A (001) slab of Ge2 Ni1 Pd2 V1 in P-4m2 (d_slab = 19.9 Å) was studied in HSE06, where its N(E) within ~0.2 eV of EF equals 0.253 states/eV per atom, its near-EF spin polarization equals -16.04 % and its max. atomic spin moment ms equals 2.178 Bohr magnetons.

The point defect Si_Sb (site 3 of 3) in Ga2 In2 P1 Sb3 in Pmm2 (1 out of 12) was studied in PBEsol, where its computed energy gap between occupied and unoccupied states equals 0.000 eV.

NbMoSe3Te in P-3m1 was studied in HSE06, where its N(E) within ~0.4 eV of EF equals 0.345 states/eV per atom.

A sheet of HfSnS4 in Pmc21 (3 layers) was studied in LDA, where its IP equals 6.70 eV.

Within r2SCAN+D3(BJ)-ATM, the point defect Mg_Ga⁰ (4-fold site) in Ga4 Mg1 O8 Zn1 in C2/m (supercell size: 28 atoms) is found to have a net spin magnetic moment per cell of 1 Bohr magnetons and a max. atomic spin moment ms of 0.209 Bohr magnetons.

Within mBEEF, Al substituting for As in a sheet of SnAs (1 in 18) (remark: doubtful: it includes the strain energy of another functional's geometry) is found to have a substitutional energy of 1.36 eV.

Within r2SCAN+rVV10, the point defect V_Sb⁰ in Bi2 Ge1 Sb2 Te7 in P-3m1 (supercell size: 36 atoms) is found to have a computed largest Eg near the Fermi energy of 0.637 eV and a computed energy gap between occupied and unoccupied states of 0.000 eV.

Within HSE06, As4 Cd4 Ge3 P4 Si1 in P1 is found to have a volume of 23.5 Å³ per atom.

Within PBEsol+DMFT, the point defect Mn_Ge⁰ in Ge1 Mn1 O5 Y1 in P-1 (supercell size: 32 atoms) is found to have a largest screened d-shell local moment in the paramagnetic phase of 3.902 Bohr magnetons and a largest instantaneous d-electron local moment of 3.984 Bohr magnetons.

Within rMS-RPBEl, the (001) surface of In8Sn in I4/mmm (5.0 Å film) is found to have a computed band-gap energy of 0.00 eV.

A (100) slab of In2 Ir2 Sr1 in P4/nmm (d_slab = 4.5 Å) was studied in HSE06, where its computed band-gap energy equals 0.00 eV.

Within HSE06, the point defect Na_Li (6-fold site) in Co1 F6 Li2 Mg1 in R3 (1 out of 8) is found to have a computed largest Eg near the Fermi energy of 5.205 eV, a computed energy gap between occupied and unoccupied states of 5.205 eV, a net spin magnetic moment per cell of 12 Bohr magnetons and a max. atomic spin moment ms of 2.732 Bohr magnetons.

Ti5Te8 in C2/m was studied in optB88-vdW, where its N(E) within ~0.4 eV of EF equals 0.846 states/eV per atom.

The (110) surface of Y5GaAl4 in P4/mmm (5.0 Å film) was studied in HSE12s, where its N(E) within ~0.2 eV of EF equals 0.655 states/eV per atom.

Hf1 N2 W3 in P4mm was studied in HSE12, where its N(E) within ~0.4 eV of EF equals 0.217 states/eV per atom, its GH equals 181.7 GPa, its VRH Young's modulus equals 461.2 GPa, its elastic constant C11 equals 585.2 GPa, its elastic constant C12 equals 239.9 GPa and its elastic constant C13 equals 197.3 GPa.

A sheet of SnInSbTe4 in R3m (1 layer) was studied in HSE06, where its computed smallest direct gap equals 1.075 eV.

A (100) slab of Ca1 Ge1 Pt1 in Imm2 (d_slab = 6.5 Å) was studied in SCAN+rVV10, where its computed band-gap energy equals 0.00 eV.

Within r2SCAN, the point defect Bi_V in A15 V3Ni (1 out of 24) is found to have a substitutional energy of 1.88 eV.

In3GaSb2As2 in Amm2 was studied in PBEsol, where its density ρ equals 5.317 g/cc, its mean nearest-neighbour distance equals 2.607 Å, its unit-cell parameter a equals 4.396 Å, its cell length b equals 10.58 Å, its lattice parameter c equals 10.84 Å and its mean separation ⟨d⟩ between arsenic and its 4 closest neighbors equals 2.606 Å.

Within PBEsol, B2 Fe3 Zr1 in P6/mmm is found to have a unit-cell parameter a of 4.841 Å and a lattice parameter c of 3.034 Å.

Within HSE06+D3(BJ), the point defect Sn_Ga (site 4 of 5) in ordered In0.375Ga0.625Se in P3m1 (1 out of 15) (remark: doubtful) is found to have a computed largest Eg near the Fermi energy of 0.773 eV and a net spin magnetic moment per cell of 1 Bohr magnetons.

Within PBEsol, a (110) slab of Au2 Ir1 Mg3 in P4/mmm (d_slab = 6.6 Å) (remark: doubtful) is found to have a N(E) within ~0.2 eV of EF of 0.398 states/eV per atom.

A (001) slab of Ca1 Cu4 P2 in P42/mnm (d_slab = 9.4 Å) was studied in r2SCAN, where its N(E) within ~0.2 eV of EF equals 0.160 states/eV per atom.

Within PBEsol, Cd substituting for In (next to 2 As and 2 Sb) in In3GaAs3Sb in Pm (1 in 12) is found to have a computed energy gap between occupied and unoccupied states of 0.000 eV.